Computed values

TlYb3N (space group Pm-3m) by r²SCAN → absorption cross section per unit volume of a small sphere in water from 400 to 700 nm 12 μm²/μm³, absorption cross section per unit volume of a small sphere in water from 700 to 1350 nm 10 μm²/μm³
ZrTi2Sb (space group Cmcm) by r²SCAN → C11 144 GPa, C12 73.4 GPa, C13 130 GPa, C22 208 GPa, C23 73.4 GPa, C33 145 GPa